DFT results

Cd1 Fr1 Nd1 Se3 (Cmcm, #63) by r²SCAN+rVV10 -> electron density of states mass 0.27 m_e, effective density of conduction states at 300 K 3.5e+18 per cm³, distance to the next conduction band 0.28 eV, hole mass 0.99 m_e, hole density of states mass 1.4 m_e, effective density of valence states at 300 K 4.4e+19 per cm³